DFT results

At the HSE06 level, the (110) surface of ordered Mg0.25Zn0.75S in I-42m, #121 (terminated by MgZnS2 over Zn2S2, from the bulk band edges) shows a conduction band minimum below the vacuum level of 3.08 eV.

At the r²SCAN level, V_{Ge} (q = 0) in Mn5Ge3 in P6_3/mcm, #193 (Ge-rich limit) shows an unrelaxed defect formation energy of 2.17 eV and a change in total magnetic moment of 2.5 μB.

At the r2SCAN with HSE06 band edges level, V_{Hf} in HfSnO4 in Cmmm, #65 shows a (−3/−4) transition level above the valence band of 2.19 eV and a (−3/−4) transition level below the conduction band of 1.92 eV.

At the r2SCAN+rVV10 with HSE06 band edges level, Al_{Cd} in CdAl4Sb4S in R3m, #160 (in the growth limit that most favours this defect) shows a charge-state +1 formation energy (EF at the VB maximum) of -0.04 eV, a charge-state 0 formation energy (EF at the VB maximum) of 1.28 eV and a charge-state -1 formation energy (EF at the VB maximum) of 2.98 eV.